DFT results

ordered InTe0.5Se0.25S0.25 [No. 156]
functional: SevenNet-l3i5+D3(BJ) (machine-learned potential)
volume: 31.9 Å³/atom

AlBN2 [No. 115]
functional: PET-OMat-S+D3(BJ) (machine-learned potential)
volume: 8.1 Å³/atom

Mg2HfSiO6 [No. 9]
functional: MACE-MPA-0 (machine-learned potential)
lowest optical phonon at the zone centre (negative if imaginary): 110.6 cm⁻¹

ordered PdGe0.5Si0.5 [No. 26], under uniaxial strain of -1% in the [001] direction
functional: DFT (PBEsol)
calculated band gap: 0.00 eV

SnSi2Ge3 [No. 44]
functional: GW (G₀W₀@PBE)
calculated smallest direct gap: 1.006 eV

α-GeSe [No. 62]
functional: hybrid DFT (HSE06)
calculated band gap: 1.17 eV
experiment: band gap 1.1 eV (orthorhombic, indirect)

ZrYAg6 [No. 166], cell parameters taken from ErYAg6
functional: DFT (PBEsol)
density of states within about 0.2 eV of the Fermi level: 0.798 states/eV per atom

LuMn3NiB [No. 191]
functional: DFT (PBE)
volume: 13.0 Å³/atom